Within HSE12s, ZnPt2Sc (#225) is found to have a density of states within about 0.2 eV of the Fermi level of 0.384 states/eV per atom and a mean Fermi velocity of 8.951 10⁵ m/s. Cd2AuAg3Ge2S4Se4 (#5) was studied in hybrid DFT (HSE06), where its theoretical smallest direct gap equals 1.465 eV.